First-principles data

Calculations on rhombohedral chromium cobalt fluoride CrCoF6 (#148) with SevenNet-0 (machine-learned potential) yield a compression modulus of 18 GPa.
With PBEsol, we obtain for tetragonal La2TiN2Se2 (#139) a compression modulus of 106 GPa.